Simulation summary

formula	symmetry	system	theory	remark	result
the gas-phase protolysis SnCl4 + HN(CH3)2 → Sn(N(CH3)2)Cl3 + HCl	-	-	transition-state theory with Eckart tunneling on PW6B95-D3(BJ)//ωB97X-D3(BJ)	the same calculation in ωB97M-V missed its lab check on rates	log₁₀ of the second-order rate constant (cm³ molecule⁻¹ s⁻¹) in the infinite-pressure limit at 100 °C -20.5; log₁₀ of the second-order rate constant (cm³ molecule⁻¹ s⁻¹) in the infinite-pressure limit at 200 °C -19.2; log₁₀ of the second-order rate constant (cm³ molecule⁻¹ s⁻¹) in the infinite-pressure limit at 300 °C -18.4; log₁₀ of the second-order rate constant (cm³ molecule⁻¹ s⁻¹) in the infinite-pressure limit at 400 °C -17.8
α-cristobalite SiO2(101) with a single-silanol density of 4.9 nm⁻²	-	reaction O-SiF3* + H2O → O-SiF2(OH)* + HF (co-reactant's ligand exchange; following O-H* + SiF4 → O-SiF3* + HF; the grafted Si is bonded to one O of the surface), computational cell spanning 1.63 nm^2	transition-state theory on HSE06-D3(BJ)//r2SCAN+rVV10	r2SCAN+rVV10 missed its lab check on barriers; a higher saddle may lie on the way	log10 of the number of barrier crossings per second per free site from the gas at 1 Torr and 100 °C -0.8; log10 of the number of barrier crossings per second per free site from the gas at 1 Torr and 200 °C -0.6; log10 of the number of barrier crossings per second per free site from the gas at 1 Torr and 300 °C -0.4; log10 of the number of barrier crossings per second per free site from the gas at 1 Torr and 400 °C -0.3; log10(k/s⁻¹) from the adsorbed state at 100 °C 1.2; log10(k/s⁻¹) from the adsorbed state at 200 °C 3.2
the gas-phase protolysis RuCp2 + CH3SH → Ru(CH3S)Cp + CpH	-	-	PBE0-D3(BJ)//ωB97X-D3(BJ)	the same calculation in ωB97M-V missed its lab check on transition metals' reaction enthalpies	H(products) − H(reactants) at 298 K 206.5 kJ/mol
elemental silicon	-	substitutional S next to substitutional Ge, charge +1, spin 1/2, about C3v symmetry, nucleus: Si with 4 Si at 2.35 to 2.36 Å, 7.97 Å from the atom with the most spin, mean of 3 alike	HSE06	the isotropic part lacks core polarization	weakest principal silicon-29 hyperfine coupling -10.5 MHz; middle principal silicon-29 HFC value by magnitude -10.9 MHz; largest-magnitude principal component of A(²⁹Si) -12.2 MHz
substitutional Zn on the S site in freestanding 2H-MoS2 monolayer	-	-	HSE06	such sites, shapes and spins missed their lab check	net magnetic moment from spin at q = -1 1 Bohr magnetons; separation between the Zn atom and its closest neighbour, Mo, for q = -1 2.57 Å; Bader partial charge on the Zn atom, cell charge -1 0.38 e
hafnium zirconate	No. 7	Ti dopant on a Hf site next to a La dopant on a Zr site, polar orthorhombic phase, Hf and Zr in alternate (001) planes, charge 0, spin 1/2, about C1 symmetry, nucleus: O with 2 Zr at 2.05 to 2.18 Å and 1 Hf at 2.11 Å, 2.62 Å from the atom with the most spin	r2SCAN on HSE06 geometries	a lower, rearranged state exists; the sign means little, as η is near 1	C_Q(¹⁷O) 0.75 MHz
Gd-substituted wurtzite GaN (33.3% cation-site substitution)	-	(0001) film, in-plane biaxial strain +1%, a single quasi-random Ga32Gd16N48 configuration, best (lowest) unconstrained path found for reversing P in 48 f.u.	r²SCAN	not checked against measurements	energy barrier for polarization reversal 45.8 meV per formula unit
P migration along the Σ9 (221)[1-10] symmetrical tilt grain boundary in fcc Rh	-	-	RPBE	the same calculation in r2SCAN missed its lab check	E_seg relative to the most stable bulk Rh site (negative = bound) -1.68 eV
sapphire (aluminum(III) oxide)	-	Si dopant on an Al site next to a Ge dopant on an Al site, lowest-energy configuration for each charge state	HSE06	the pair may not be bound; its two charges lie on unlike sites or axes; not checked against measurements	transition level ε(2+/0) measured from the VBM 5.16 eV; dε(+2/0)/dP, referenced to the VBM 27 meV/GPa; pressure coefficient of the (+2/0) transition level relative to the conduction band, as depth below the CBM 24 meV/GPa
magnesium monoxide	-	Mg vacancy next to an Al dopant on a Mg site, charge 0, spin 1/2, about Cs symmetry, nucleus: O with 6 Mg at 2.08 to 2.16 Å, 2.92 Å from the atom with the most spin, mean of 2 alike	HSE06	HSE06, which gave the structure, may spread the hole too far; its structure isn't quite that of the measured centre	¹⁷O HFC principal value A_ii (lowest in magnitude) 2.92 MHz; ¹⁷O HFC principal value A_ii (second largest in magnitude) 2.95 MHz; principal component of A(¹⁷O) with the largest absolute value -12.8 MHz; core-polarization contribution to the ¹⁷O isotropic hyperfine coupling constant 4.21 MHz
reaction of aqueous HF and H3O⁺ with the B(NH2)(OH)–NHB(NH2)2 cluster (BN model) breaking the B–N bond	-	3 additional explicit water molecules, 1 M preassociated etchant, associative pathway	r2SCAN-D4/SMD//B3LYP-D4	this method missed its lab check; probably overstates the barrier, as another protonated group would leave first; rough, as its top isn't a saddle	Gibbs energy of activation at 25 °C taken as the largest increase from the reactants or any preceding minimum 57.6 kJ/mol; log10 k (Eyring, per bond, k in s⁻¹, 25 °C, 1 M preassociated etchant) 2.7
a free-standing (0001) film of 7 cation layers cut from wurtzite (P63mc) ZnO	-	2×2 cell, with 2 × (OH⁻ added on the positive face and H⁺ added on the negative face) per 36 Å² cell	one-shot HSE06 on r2SCAN+rVV10 orbitals and geometries	not checked against measurements; sensitive to the arrangement of H; the k-mesh can miss a band edge	ionization potential E_vac − E_VBM at the positively polarized surface 5.31 eV; ionization energy of the negative polar surface 5.73 eV; electron affinity χ of the positively poled surface 2.72 eV; electron affinity E_vac − E_C on the side with negative bound polarization charge 3.14 eV; computed energy gap (counting any surface states) 2.58 eV